Simulation summary

[r²SCAN] ZrPtAu2 [Pmmn], (001) surface (remark: on (001), nearest to Au): energy barrier for dissociating gaseous H₂ on the surface (r²SCAN) = 0.24 eV, r²SCAN barrier height ΔE‡ for dissociating adsorbed H₂ = 0.48 eV, transition-state (TS) energy for H₂ splitting at the r2SCAN level = 0.24 eV, r²SCAN co-adsorption energy of adjacent H₂ fragments = -0.11 eV